Simulation summary

Calculations on Pb3Ti2SnO9 [Pm, monoclinic] (+1.6% uniaxial deformation along [010]) with PBE yield a longest Pb–X distance (X = first-shell neighbor) of 2.960 Å and an average lateral strain of -0.800 %.
Calculations on Ti4S5Se3 [P3m1] (P3m1 order with 10% unlike pairs) with rev-vdW-DF2 yield an electronic density of states near the Fermi level (within about 0.4 eV) of 0.417 states/eV per atom.
With PBE, we obtain for a two-dimensional (2D) nanosheet of MoW3S2Se6 (in-plane εxx = εyy = +3%) an average distance from each atom to its closest neighbor of 2.501 Å, a separation of the outermost nuclei along the surface normal of 3.343 Å, a shortest bond length from Se to its first coordination sphere of 2.561 Å and a longest Se–X distance (X = first-shell neighbor) of 2.584 Å.
With PBE, we obtain for a sheet of GaSe (+1% uniaxial strain along a shortest lattice vector, other dimensions held) a lowest zone-centre optic mode frequency (negative when imaginary) of 55.85 cm⁻¹.
Experiment gives unstrained TiO2 (anatase, I41/amd) a = 3.784, c = 9.507 Å and a density of 3.84 g/cm³ (specific gravity). Calculations on anatase TiO2 [I41/amd] (-0.8% biaxial strain in the (100) plane) with r2SCAN yield a unit-cell edge length c of 9.513 Å, a ρ of 3.896 g/cm^3, an average distance from each atom to its closest neighbor of 1.929 Å, a shortest bond length from O to its first coordination sphere of 1.922 Å, a longest O–X distance (X = first-shell neighbor) of 1.996 Å and a strain perpendicular to the (100) plane of 0.645 %.
Calculations on BaSrHfZrO6 [P2/m] (at 8 GPa) with SCAN yield a volume per atom of 13.6 Å3/atom.
With r2SCAN, we obtain for HfTa3C4 [Pm-3m, cubic] (pressure: 7.5 GPa) a lowest zone-centre optic mode frequency (negative when imaginary) of 155.0 cm⁻¹.
Calculations on Mo4AlC3 [P6_3/mmc, hexagonal] (+3% axial strain along [11-20] at fixed cross-section) with PBEsol yield a calculated electronic band gap of 0.00 eV.